{"formula": "tetragonal Ta4N5", "sg": "I4/m", "case": "Be solute, chemical potentials bounded by the elemental phases or spontaneous vacancy formation, competing compounds not considered", "xc": "PBEsol on r2SCAN geometries", "remark": "not checked against measurements; this route is in doubt", "equilibrium interstitial diffusion activation energy Q in the Ta-rich limit, measured from its lowest-energy site [eV]": 4.96, "equilibrium interstitial diffusion activation energy Q in the N-rich limit, measured from its lowest-energy site [eV]": 6.63}
{"formula": "Mo3Si", "sg": "Pm-3n", "case": "dissolved Ge, rich limits set by the pure elements or spontaneous vacancies, ignoring other compounds", "xc": "RPBE on r2SCAN geometries", "remark": "not checked against measurements; this route is in doubt", "equilibrium interstitial diffusion activation energy Q in the Mo-rich limit, measured from its lowest-energy site [eV]": 7.73, "equilibrium interstitial diffusion activation energy Q in the Si-rich limit, measured from its lowest-energy site [eV]": 6.50}
{"formula": "TaC", "sg": "Fm-3m", "case": "dissolved Pd, rich limits set by the pure elements or spontaneous vacancies, ignoring other compounds", "xc": "optB86b-vdW on r2SCAN geometries", "remark": "not checked against measurements", "equilibrium interstitial diffusion activation energy Q in the Ta-rich limit, measured from its lowest-energy site [eV]": 7.43, "equilibrium interstitial diffusion activation energy Q in the C-rich limit, measured from its lowest-energy site [eV]": 7.44}
{"formula": "MoC", "sg": "P-6m2", "case": "dissolved Ga, rich limits set by the pure elements or spontaneous vacancies, ignoring other compounds", "xc": "optB86b-vdW on r2SCAN geometries", "remark": "not checked against measurements", "equilibrium interstitial diffusion activation energy Q in the Mo-rich limit, measured from its lowest-energy site [eV]": 4.13, "equilibrium interstitial diffusion activation energy Q in the C-rich limit, measured from its lowest-energy site [eV]": 4.58}
{"formula": "cubic HfN", "sg": "Fm-3m", "case": "Mg solute, chemical potentials bounded by the elemental phases or spontaneous vacancy formation, competing compounds not considered", "xc": "DFT (r2SCAN)", "remark": "not checked against measurements", "equilibrium interstitial diffusion activation energy Q in the Hf-rich limit, measured from its lowest-energy site [eV]": 11.40, "equilibrium interstitial diffusion activation energy Q in the N-rich limit, measured from its lowest-energy site [eV]": 12.28}
{"formula": "tetragonal WSi2", "sg": "I4/mmm", "case": "Cd solute, chemical potentials bounded by the elemental phases or spontaneous vacancy formation, competing compounds not considered", "xc": "optB86b-vdW on r2SCAN geometries", "remark": "not checked against measurements; may not be converged with the cell's size; a lower, disordered structure isn't counted; this route is in doubt", "equilibrium interstitial diffusion activation energy Q in the W-rich limit, measured from its lowest-energy site [eV]": 6.85, "equilibrium interstitial diffusion activation energy Q in the Si-rich limit, measured from its lowest-energy site [eV]": 6.39}
{"formula": "hexagonal HfB2", "sg": "P6/mmm", "case": "Re solute, chemical potentials bounded by the elemental phases or spontaneous vacancy formation, competing compounds not considered", "xc": "PBEsol on r2SCAN geometries", "remark": "not checked against measurements; may not be converged with the cell's size; this route is in doubt", "equilibrium interstitial diffusion activation energy Q in the Hf-rich limit, measured from its lowest-energy site [eV]": 10.96, "equilibrium interstitial diffusion activation energy Q in the B-rich limit, measured from its lowest-energy site [eV]": 14.19}
{"formula": "orthorhombic ZrSi2", "sg": "Cmcm", "case": "Pt solute, chemical potentials bounded by the elemental phases or spontaneous vacancy formation, competing compounds not considered", "xc": "optB86b-vdW on r2SCAN geometries", "remark": "not checked against measurements", "equilibrium interstitial diffusion activation energy Q in the Zr-rich limit, measured from its lowest-energy site [eV]": 4.07, "equilibrium interstitial diffusion activation energy Q in the Si-rich limit, measured from its lowest-energy site [eV]": 3.06}
{"formula": "hexagonal TaN", "sg": "P-6m2", "case": "Be solute, chemical potentials bounded by the elemental phases or spontaneous vacancy formation, competing compounds not considered", "xc": "PBEsol on r2SCAN geometries", "remark": "not checked against measurements", "equilibrium interstitial diffusion activation energy Q in the Ta-rich limit, measured from its lowest-energy site [eV]": 4.36, "equilibrium interstitial diffusion activation energy Q in the N-rich limit, measured from its lowest-energy site [eV]": 6.60}
{"formula": "TiSi2", "sg": "Cmcm", "case": "dissolved Ag, rich limits set by the pure elements or spontaneous vacancies, ignoring other compounds", "xc": "optB86b-vdW on r2SCAN geometries", "remark": "not checked against measurements", "equilibrium interstitial diffusion activation energy Q in the Ti-rich limit, measured from its lowest-energy site [eV]": 6.14, "equilibrium interstitial diffusion activation energy Q in the Si-rich limit, measured from its lowest-energy site [eV]": 5.29}
{"formula": "hexagonal VN", "sg": "P-6m2", "case": "Ge solute, chemical potentials bounded by the elemental phases or spontaneous vacancy formation, competing compounds not considered", "xc": "PBEsol on r2SCAN geometries", "remark": "not checked against measurements", "equilibrium interstitial diffusion activation energy Q in the V-rich limit, measured from its lowest-energy site [eV]": 8.37, "equilibrium interstitial diffusion activation energy Q in the N-rich limit, measured from its lowest-energy site [eV]": 10.66}
{"formula": "Ta", "sg": "P42/mnm", "case": "dissolved Pd", "xc": "DFT (r2SCAN)", "remark": "this method missed its lab check", "activation energy for interstitial diffusion at equilibrium, referenced to the most stable site [eV]": 4.57}